Calculated properties

K₂FeVS₄ (P4₂22) by r²SCAN → magnetic moment 0.0 μB per atom
BaBiO₂Cl (P4/mmm) by r2SCAN+rVV10 → magnetic moment 0.0 μB per atom
Cu4TiS4 (Cm) by PBE → magnetic moment 0.0 μB per atom
Cd₂MnOsO₆ (P2₁/m) by r²SCAN → magnetic moment 0.0 μB per atom
AgN₂Cl₂ (Pnma) by PBEsol → magnetic moment 0.0 μB per atom
Nb₂Ir₆B (Fm-3m) by r²SCAN → magnetic moment 0.0 μB per atom
TlAcSe2 (R-3m) by r2SCANh → magnetic moment 0.0 μB per atom
NaNdSe₂ (Fd-3m) by PBE (remark: 4f moments left out) → magnetic moment 0.0 μB per atom
Li₅Ni₆Cu₉ (R-3m) by r²SCAN → magnetic moment 0.0 μB per atom
NaLaMg₂Pb₂ (P4/nmm) by r²SCAN → magnetic moment 0.0 μB per atom
RbGa₂₅Ge₂₃Te₂₄ (R3) by r2SCAN+rVV10 → magnetic moment 0.0 μB per atom
La3Re2N7 (Cmmm) by r²SCAN → magnetic moment 0.0 μB per atom
Ti₃TaSn₂B₄ (P-6m2) by PBE → magnetic moment 0.0 μB per atom
Ta₃Ni₂C₃ (I4/mmm) by r²SCAN → magnetic moment 0.0 μB per atom
Si₂O₃(SO₄) (I-4c2) by HSE06 → magnetic moment 0.0 μB per atom
C₄HNBr₃ (P-1) by r2SCAN+D4 → magnetic moment 0.0 μB per atom
TaO(BO₃) (Pmma) by HSE06 → magnetic moment 0.0 μB per atom
FeNi₂Ir (P4/mmm) by PBE → magnetic moment 1.2 μB per atom
Th3IrPt2Al3 (P-62m) by r²SCAN → magnetic moment 0.0 μB per atom
NbVNi₂Sn₂ (P6₃/mmc) by r²SCAN → magnetic moment 0.4 μB per atom
RbLiF2 (Cmce) by PBE → magnetic moment 0.0 μB per atom
LiAgCrO₄ (Cmcm) by r²SCAN → magnetic moment 0.0 μB per atom
Li₃Ti₂VO₆ (C2/m) by r²SCAN → magnetic moment 0.0 μB per atom
NaCu₄S₄ (P2/c) by r²SCAN → magnetic moment 0.0 μB per atom
Sc₂Be₃Ga (R-3m) by r²SCAN → magnetic moment 0.1 μB per atom
MoGa₄ (Im-3m) by r²SCAN → magnetic moment 0.0 μB per atom
Na₂Ni₃S₄ (Fmmm) by r²SCAN → magnetic moment 0.0 μB per atom
Cr2ZrTe4 (C2/m) by PBE → magnetic moment 1.0 μB per atom
LuUAl₄ (F-43m) by PBE → magnetic moment 0.0 μB per atom
FeCrS₃ (R3c) by r²SCAN → magnetic moment 0.0 μB per atom
molybdenum trioxide (Cmcm) by r2SCAN+rVV10 → magnetic moment 0.0 μB per atom
ordered Na₂.₅Li₁.₅FeO₅ (P-1) by r2SCAN+U → magnetic moment 0.0 μB per atom